Simulation summary

Pr3OsO7 (space group Cmcm) by DFT-r2SCAN -> average Bader charge of Pr 2.23 e, average Bader charge of Os 2.33 e, average Bader charge of O -1.29 e
MgNiSi3 (space group Cmmm) by DFT-r2SCAN -> imaginary part of the interband dielectric function at 0.5 eV 43, imaginary part of the interband dielectric function at 0.75 eV 29, imaginary part of the interband dielectric function at 1 eV 26, imaginary part of the interband dielectric function at 1.25 eV 20, imaginary part of the interband dielectric function at 1.5 eV 14, imaginary part of the interband dielectric function at 2 eV 15
Sr2La4Mg2RuO12 (space group P4/nmm) by DFT-r2SCAN -> electronic DOS at the Fermi energy 0.067 per eV per atom
La3Pt2Si4 (space group C2/m) by DFT-r2SCAN -> C46 0.4 GPa
La4InBiN (space group Cmcm) by r²SCAN+rVV10 -> volume 30.4 Å^3/atom
Li3TlRh2O6 (space group C2/m) by DFT-r2SCAN -> electric field gradient Vzz at Tl 14.2 ×10²¹ V/m², (Vxx − Vyy)/Vzz at the Tl site 0.02, electric field gradient Vzz at Rh 0.44 ×10²¹ V/m², (Vxx − Vyy)/Vzz at the Rh site 0.76
C20H22Cl2CuN2O2 (space group P-1) by r²SCAN+rVV10 -> hull distance 227 meV per atom, cohesive energy per atom 4.79 eV per atom, mass per unit volume 1.67 g/cm^3
Cd5PoS4 (space group I-4m2) by r²SCAN+rVV10 -> closest Cd–S contact distance 2.55 Å, closest Cd–Po contact distance 2.85 Å
BaZn2 (space group C2/m) by DFT-r2SCAN -> average Bader charge of Ba 1.12 e, average Bader charge of Zn -0.56 e
HgGaBr (space group P3m1) by r²SCAN+rVV10 -> average Bader charge of Hg -0.02 e, average Bader charge of Ga 0.62 e, average Bader charge of Br -0.59 e
BaZn(CO3)F2 (space group P63/m) by DFT-r2SCAN -> average Bader charge of Ba 1.73 e, average Bader charge of Zn 1.42 e, average Bader charge of C 2.38 e, average Bader charge of O -1.30 e, average Bader charge of F -0.82 e
Ca2Hf7O16 (space group R-3) by DFT-r2SCAN -> rate of change of the band gap with pressure 0.1 meV/GPa, calculated hydrostatic deformation potential of the gap (dE_g/dlnV) -0.02 eV, K 195 GPa
CuIr2O6 (space group P321) by DFT-HSE06 -> calculated band-gap energy 0.00 eV
Ba2PdPaO6 (space group P4/mmm) by DFT-r2SCAN -> average Bader charge of Ba 1.58 e, average Bader charge of Pd 1.18 e, average Bader charge of Pa 2.92 e, average Bader charge of O -1.21 e
Na3CePr2S6 (space group C2/m) by r²SCAN+rVV10 shifted to the HSE06 gap -> long-wavelength index of refraction 2.09, clamped-ion dielectric permittivity ε(∞) 4.36, index of refraction n for 589 nm light 2.15, Δn(λ → ∞) 0.106, birefringence value (Δn) at λ = 589 nm 0.123, optical absorption edge at 1 μm⁻¹ (direct transitions only) 2.96 eV
Cr4GaAlC2 (space group P-6m2) by DFT-r2SCAN -> electric field gradient Vzz at Ga -12.5 ×10²¹ V/m², (Vxx − Vyy)/Vzz at the Ga site 0.07, Ga quadrupolar coupling constant CQ (absolute value) 51.6 MHz, Ga NQR frequency ν_NQR (highest line) 25.8 MHz, electric field gradient Vzz at Al -3.38 ×10²¹ V/m², (Vxx − Vyy)/Vzz at the Al site 0.03